Calculated properties

Compound; Symmetry; Theory; Remark; Calculated band gap [eV]; experimental value
WI4F2; I4/m; DFT-HSE06; -; 0.00; -
SrCaS4; I422; HSE06+D3; -; 2.24; -
Ca2La3Ge3; P63/mcm; r²SCAN+rVV10; -; 0.00; -
Tc3Al2Si4; C2; DFT-r2SCAN; -; 0.00; -
TbZnAsO; P4/nmm; DFT-HSE06; 4f levels left out; 1.78; -
Li2TlAlS4; I-42m; DFT-HSE06; -; 2.47; -
strontium hydride fluoride (SrHF); P42/mmc; optB86b-vdW; -; 2.79; -
AgCdVO4; I-4; DFT-r2SCAN; -; 1.94; -
C15 LuRh2; -; DFT-r2SCAN; -; 0.00; band gap 0 eV (Laves, a metal, no gap)
SrICl3; R3m; DFT-HSE06; -; 2.69; -
Tl3(BH4)Br2; P3m1; G0W0 with spin-orbit coupling; -; 3.98; -
BaSi2O5; Pnma; an optimally tuned hybrid with spin-orbit coupling; -; 8.46; -
Li4(CN2)F2; C2/m; DFT-HSE06; -; 5.60; -
half-Heusler NaZnSb; F-43m; DFT-HSE06; -; 0.66; -
Mg2TaN3; Cc; DFT-HSE06; -; 2.20; -
In3AlSe6; Cm; r²SCAN+rVV10; -; 1.44; -
K3(BH4)2Cl; P-3m1; DFT-HSE06; -; 7.28; -
NaTaSe2; P63/mmc; DFT-HSE06; -; 0.95; -
LiRaCl3; P4/mbm; DFT-HSE06; -; 5.99; -
Sr2Mg2AgP3; P63/mmc; DFT-r2SCAN; -; 0.62; -
PbMgF6; R-3; DFT-HSE06; -; 5.43; -
Ba2IrTaO6; Fm-3m; DFT-HSE06; -; 3.30; -
sodium perrhenate (NaReO4); I-42m; DFT-r2SCAN; -; 4.02; -
double perovskite Ba2YSbO6; -; DFT-r2SCAN; -; 4.76; -
Nb3Mo4Pd; Im-3m; rev-vdW-DF2; -; 0.00; -
tellurium disulfide (TeS2); C2; DFT-r2SCAN; -; 1.55; -
BaAg2S2; P-3m1; DFT-r2SCAN; -; 1.37; -
lithium zinc arsenide (LiZnAs); P4/nmm; DD-RSH-CAM with spin-orbit coupling; -; 1.52; LiZnAs (F-43m): band gap 1.5 eV (direct)
Cs2PdF5; P4/mmm; DFT-r2SCAN; -; 0.00; -
AuTe2Cl; Cmcm; rev-vdW-DF2; -; 0.00; -
cesium potassium antimonide (CsK2Sb); Fm-3m; r²SCAN+rVV10; -; 1.71; band gap 1.0 eV (cubic, AlCu2Mn type, p-type)
antimony oxychloride (SbOCl); C2/m; DFT-HSE06; -; 3.55; -